SnSi$_2$Ge$_3$ (Imm2, no. 44), (010) facet, d$_{slab}$ = 6.1 Å, hydrogen termination by LAK => computed smallest direct gap 1.529 eV
ordered Ge$_{0.5}$Si$_{0.5}$C (P-4m2, no. 115), bismuth on the germanium site (Bi$_{\mathrm{Ge}}$), site fraction 1/8 by PET-OMat-S (machine-learned potential) => substitution energy 3.68 eV
TaNbPt$_2$SSe$_7$ (Pm, no. 6) by PBEsol => density of states within about 0.4 eV of the Fermi level 0.390 states/eV per atom
magnesium germanium nitride (P3m1, no. 156), (11-20) facet, thickness t = 4.8 Å by PBEsol => surface energy 1.41 J/m2
ordered WS$_{1.5}$Se$_{0.5}$ (Pmm2, no. 25), chromium on the tungsten site (Cr$_{\mathrm{W}}$) (site 3 of 4), site fraction 1/8 by PET-OMat-S (machine-learned potential) (remark: doubtful: it includes the strain energy of another functional's geometry) => substitution energy 0.64 eV
PtPdTe$_4$ (C2/m, no. 12), (010) facet, thickness t = 8.1 Å by LDA (remark: doubtful) => density of states within about 0.2 eV of the Fermi level 0.539 states/eV per atom
CuAgO (Cmme) by r²SCAN (remark: doubtful: the cell and its end members may not have kept one structure) => energy of mixing from Cu2O and Ag2O in the Pn-3m structure -37.33 meV/atom
Al$_3$BN$_4$ (P-43m, no. 215) by PBEsol => highest zone-centre vibration of the computed cell 759.2 cm⁻¹, energy of mixing from BN and AlN in the F-43m structure 216.0 meV/atom
CaPd$_5$ (P6/mmm, no. 191) by LDA => density of states within about 0.4 eV of the Fermi level 0.812 states/eV per atom
K2ClBr (R-3m), (10-10) surface, 3.8 Å film by HSE06@PBE => electron affinity 1.86 eV
CuSnO$_2$ (P4mm, no. 99), 2D sheet, 1 ML by PBE+D3(BJ) (remark: doubtful) => density of states within about 0.2 eV of the Fermi level 0.243 states/eV per atom
Mn$_4$Cu (R-3m, no. 166), (10-11) facet, thickness t = 8.5 Å by PBE (remark: doubtful) => work function 4.15 eV
rutile-type zirconium dioxide, (100) facet, thickness t = 9.7 Å by r²SCAN => electron affinity 3.42 eV [measured: ZrO2 (phase not stated): electron affinity = 2.07 eV]
Sb2AsPO8, sheet by GLLB-SC (remark: doubtful) => hole mass (harmonic mean over directions) 0.894 m_e
MnCoSeTe (P3m1, no. 156) by PBE => magnetic moment 1.33 μB/atom
hexagonal close-packed lithium metal, (0001) facet, thickness t = 10.0 Å by PBEsol => mean distance to the nearest neighbour 2.983 Å, distance between the film's outermost nuclei 7.260 Å, shortest distance between two atoms 2.983 Å
Sn2Si4CGe5 (P1), In substituting for Sn (site 1 of 2), 1 in 4 by WC (remark: doubtful: it includes the strain energy of another functional's geometry) => substitution energy 0.08 eV
ScInGa$_2$O$_6$ (P-3m1, no. 164) by PBEsol => electron effective mass 0.30 m_e
CoNiTe$_2$ (P-3m1, no. 164) by PBEsol => density of states within about 0.4 eV of the Fermi level 0.816 states/eV per atom
ZnCdNi$_4$O$_8$ (F-43m, no. 216) by PET-OMat-S (machine-learned potential) (remark: doubtful: the cell and its end members may not have kept one structure) => energy of mixing from CdNi2O4 and ZnNi2O4 in the Fd-3m structure 12.85 meV/atom
ordered Cd$_{0.6}$Zn$_{0.4}$S (Cm, no. 8), (010) facet, thickness t = 7.9 Å by PBEsol => electron affinity 4.13 eV
TiMo (Cmmm, no. 65), (100) facet, thickness t = 14.3 Å by PBE => work function 3.65 eV
NaY$_2$CuS$_4$ (Cmcm, no. 63) by PBEsol => density 3.900 g/cm³, mean distance to the nearest neighbour 2.530 Å, lattice constant a 3.854 Å, lattice constant b 12.88 Å, lattice constant c 13.47 Å, mean distance from Na to its 6 nearest neighbours 2.997 Å
HfTi$_2$N$_3$ (I4/mmm, no. 139) by PBEsol (remark: without LO-TO splitting) => highest zone-center phonon 617 cm-1
Zr3CN (R-3), Hf substituting for Zr, 1 in 18 by PBEsol => substitution energy 0.01 eV
GaAlAsSb (Pm, no. 6), germanium on the gallium site (Ge$_{\mathrm{Ga}}$) (site 2 of 2), 12.5% Ge doping by r²SCAN => lattice constant a 6.890 Å, lattice constant b 4.170 Å, lattice constant c 7.252 Å, mean distance from the doped site to its 4 nearest neighbours 2.603 Å, change in volume per atom 0.555 %
MgCuAs (P4/nmm), neutral As vacancy, 24-atom cell, from the pure elements by MACE-MPA-0 (machine-learned potential) => formation energy 1.87 eV
indium (I-43d, no. 220), (001) facet, thickness t = 9.0 Å by WC (remark: doubtful) => density of states within about 0.2 eV of the Fermi level 0.455 states/eV per atom
zinc silicate (Pbam, no. 55), (010) facet, thickness t = 14.0 Å by r²SCAN => ionization potential 5.79 eV
MoSeTe (P-6m2, no. 187), bromine on the selenium site (Br$_{\mathrm{Se}}$), site fraction 1/8 by rVV10 (remark: doubtful: the moment doesn't fit the electron count, so bands are partly filled on this k-mesh) => net spin moment of the cell 0.556 μB, largest spin moment on one atom 0.180 μB
VFe$_2$Al (Fm-3m, no. 225), (110) facet, thickness t = 4.0 Å by PET-OMat-S (machine-learned potential) => surface energy 2.58 J/m2
Ag$_3$Li$_3$Ga$_2$ (P-6m2, no. 187), neutral gallium vacancy (V$_{\mathrm{Ga}}$) (site 2 of 2), 24-atom supercell, referenced to the pure elements by SevenNet-0 (machine-learned potential) => formation energy 0.95 eV